Simulation summary

* ZnSnO3 (amorphous), one H2 molecule, at the bottleneck of one simulation cell, centered 1.66 Å from the nearest atom of the unperturbed glass, shortest guest–host contact H···O 1.68 Å: PBE0-D3(BJ) on r2SCAN+rVV10 geometries (remark: not checked against measurements; a learned potential made the glass; for the intact gas, which may also react with the glass; the gas reacts beyond the saddle; the energy may include a settling of the glass; a lower path may be missing; a lower site may be missing) diffusion barrier (highest point on the lowest-barrier path through the glass, relative to the lowest-energy site) 1.45 eV